H2Cu3O2F4 (space group No. 14) by r2SCAN meta-GGA (remark: not the ground state) -> largest spin moment on one atom 0.759 μB